Calculated properties

DFT (r2SCAN) gives a Ge_In center in a sheet of indium selenide (InSe) (1-in-24 replacement) (remark: doubtful: the moment doesn't fit the electron count, so bands are partly filled on this k-mesh) a net spin moment of the cell of 0.500 μB and a largest spin moment on one atom of 0.068 μB. DFT-PBE gives Y2ScInAl8N12 (space group Cm, #8) a hole mass (harmonic mean over directions) of 1.485 m_e.